First-principles data

Compound & Symmetry & System & Functional & Result \\
\hline
Y3Au7Ga4 & P-1 & neutral yttrium vacancy defect (Vac_Y) (site 1 of 2), 28-atom cell & HISS & electronic density of states near the Fermi level (within about 0.4 eV) 0.363 states/eV per atom \\
Ta7Ge & Fmmm & - & r²SCAN+rVV10 & electronic density of states near the Fermi level (within about 0.4 eV) 0.890 states/eV per atom \\
Zr3MoAl2N2 & P3m1 & vanadium incorporated on the zirconium sublattice (site 1 of 3), 1 in 12 & r2SCAN meta-GGA & electronic density of states near the Fermi level (within about 0.4 eV) 0.445 states/eV per atom \\
Ta2Zn3Al3 & Pmmm & neutral Al-on-Ta antisite, 32-atom cell & r²SCAN+rVV10 & electronic density of states near the Fermi level (within about 0.4 eV) 0.296 states/eV per atom \\
Pt28BiSi41 & P-6 & - & r²SCAN+SOC & electronic density of states near the Fermi level (within about 0.4 eV) 0.267 states/eV per atom \\
Mn5Si3-type Zr5Si3 & P63/mcm & Mn substituting for Si, 1 in 12 & r2SCAN meta-GGA & electronic density of states near the Fermi level (within about 0.4 eV) 0.572 states/eV per atom; spin polarization P close to the Fermi level -0.22 %; cell spin magnetic moment 3.773 μB; max. atomic spin moment m_s 3.701 μB \\
Ba2Al3 & P-1 & mercury incorporated on the aluminum sublattice (Hg_Al) (site 1 of 2), 1 in 18 & HSE06 hybrid DFT & electronic density of states near the Fermi level (within about 0.4 eV) 0.473 states/eV per atom \\
Sr3Ga8 & C2/m & - & GGA-PBEsol & electronic density of states near the Fermi level (within about 0.4 eV) 0.389 states/eV per atom \\
ZrVGe & I4/mmm & Hf substituting for V, 1 in 10 & r²SCAN+SOC & electronic density of states near the Fermi level (within about 0.4 eV) 0.580 states/eV per atom \\
Zn3Ga3Al & R-3 & neutral Al vacancy, 28-atom cell & HSE06 hybrid DFT & electronic density of states near the Fermi level (within about 0.4 eV) 0.267 states/eV per atom \\
CaMg6Cu6 & P6/mmm & neutral Ca-on-Mg antisite (14-fold site), 39-atom cell & HSE12 & electronic density of states near the Fermi level (within about 0.4 eV) 0.311 states/eV per atom \\
PdAg2 & Pnma & neutral silver vacancy defect (Vac_Ag) (site 2 of 2), 36-atom cell & HSE12s & electronic density of states near the Fermi level (within about 0.4 eV) 0.252 states/eV per atom \\